Simulation summary

According to PBE0-D4//rev-vdW-DF2, solid Hf(C5H5)2(CH3Se)2 (CH3Se has SMILES C[Se-]) (molecules packed in space group P41212, Z(primitive) = 4) (remark: the same calculation in rev-vdW-DF2 missed its lab check on differences between like compounds) has a magnitude of the static lattice energy (vibrations neglected) of 115.6 kJ/mol, a ΔH_sub(298 K) of 111.1 kJ/mol and a D4 dispersion contribution to the static sublimation energy of 107.0 kJ/mol.
At the r2SCAN+rVV10//rev-vdW-DF2 level, solid Ru(C5H4Br)(C5H5) (C5H4Br has SMILES Brc1ccc[cH-]1) (molecular crystal, space group P21/m, 2 formula units per primitive cell) (remark: the same calculation in rev-vdW-DF2 missed its lab check on differences between like compounds) shows a magnitude of the static lattice energy (vibrations neglected) of 103.5 kJ/mol and a ΔH_sub(298 K) of 98.2 kJ/mol.
According to r2SCAN-D4//rev-vdW-DF2, BiI₃ sublimation (sheet structure in R-3, primitive cell of 2 formula units) (remark: the same calculation in rev-vdW-DF2 missed its lab check on differences between like compounds) has a magnitude of the static lattice energy (vibrations neglected) of 136.4 kJ/mol, a ΔH_sub(298 K) of 131.5 kJ/mol and a D4 dispersion contribution to the static sublimation energy of 41.3 kJ/mol.
At the r2SCAN+rVV10//rev-vdW-DF2 level, solid-state C₁₈H₄₀Cl₂N₂Si₄ (molecular solid, P21/c, 2 f.u. per primitive cell) (remark: the same calculation in rev-vdW-DF2 missed its lab check on differences between like compounds) shows a magnitude of the static lattice energy (vibrations neglected) of 137.6 kJ/mol and an estimated sublimation enthalpy ΔH_sub at 298 K (static ΔE_sub − 2RT) of 132.6 kJ/mol.